Calculated properties

Task: estimate the HSE06 result for LaTaN2O (P21/c).
Answer: calculated energy band gap 2.31 eV
Measurements on LaTaN2O (perovskite) find an optical gap of 2.0 eV (powder, from absorption onset wavelength, diffuse reflectance).

Q: What does CAM-B3LYP give for Ge4 Mn1 S5 (I4) (ferromagnetic (101) sheets with alternating magnetization)?
A: The calculated energy band gap is 2.73 eV.

Q: What does PBE0 give for Sc4P2Se3 (C2/m)?
A: The calculated energy band gap is 1.73 eV.

Q: What does LDA give for H2 Ra2 S1 (I4/mmm)?
A: The calculated energy band gap is 2.02 eV.